Calculations on Eu substituting for Y in BaYF5 [C2/c] (1 in 4) with DFT-PBEsol yield a substitutional energy of 1.98 eV. Calculations on CdBa [Pm-3m] with DFT-PBEsol yield a V/N of 35.7 Å³/atom. With DFT-r2SCAN, we obtain for the (100) surface of BaPt3As [Cmcm] (12.7 Å film) a γ_surf of 0.85 J m-2. Calculations on a neutral Ba-site vacancy (site 2 of 2) in Ba6NO3F2 [C2/m] (supercell of 36 atoms) with DFT-HSE06 yield a density of states N(E) averaged over approximately EF ± 0.4 eV of 0.132 states/eV per atom. Calculations on Al2Ga3As3PSb [C2] with DFT-PBEsol yield a ΔHf of -0.30 eV/atom. With AM05, we obtain for a neutral In-site vacancy (site 2 of 4) in Al2In4P5As [Cm] (supercell of 48 atoms) (remark: doubtful: the moment doesn't fit the electron count, so bands are partly filled on this k-mesh) a calculated largest spacing between adjacent energy levels near the Fermi level of 0.787 eV and a calculated energy gap between occupied and unoccupied states of 0.000 eV. Calculations on C substituting for P in CaPS3 [P21/c] (1 in 8) with r2SCAN+rVV10 yield a M_tot per cell of 1 Bohr magnetons and a max. atomic spin moment ms of 0.226 Bohr magnetons. Calculations on the (100) surface of LaCo2AsN [Cmcm] (3.7 Å film) with r2SCAN+rVV10 yield a density of states N(E) averaged over approximately EF ± 0.2 eV of 0.581 states/eV per atom, a near-EF spin polarization of 3.04 % and a max. atomic spin moment ms of 1.007 Bohr magnetons. With DFT-HSE06, we obtain for CuCsF3 [P4/mbm] a max. atomic spin moment ms of 0.824 Bohr magnetons. With HISS, we obtain for the (100) surface of K2CdSnS4 [I-4] (14.5 Å film) a conduction band minimum below the vacuum level of 3.44 eV. With N12-SX, we obtain for Zn2Be2MgS5(11-20) [R3m] (d_slab = 7.3 Å) a calculated E_gap of 4.29 eV. With DFT-PBEsol, we obtain for InCu2Hf(110) [Fm-3m] (d_slab = 6.7 Å) a density of states N(E) averaged over approximately EF ± 0.2 eV of 0.675 states/eV per atom.